HNMe2 adsorbed on AlN(10-10), with one NH2 on each top Al and one H on each top N (adsorbed as the whole molecule, 1.08 per square nanometre) was studied in r2SCAN+rVV10, where its energy cost of deforming the surface to its adsorbed geometry equals 0.06 eV, its energy cost of distorting the adsorbate from its free geometry to its adsorbed geometry equals 0.01 eV, its interaction energy of the deformed adsorbate and surface equals -0.58 eV and its nonlocal correlation contribution to the adsorption energy (dispersion) equals -0.22 eV. CoCp(CO)2 adsorbed on bare bixbyite In2O3(111) (adsorbed as the whole molecule, 0.56 per square nanometre) was studied in r2SCAN+rVV10, where its energy cost of deforming the surface to its adsorbed geometry equals 0.10 eV, its energy cost of distorting the adsorbate from its free geometry to its adsorbed geometry equals 0.08 eV, its interaction energy of the deformed adsorbate and surface equals -1.49 eV and its nonlocal correlation contribution to the adsorption energy (dispersion) equals -0.53 eV.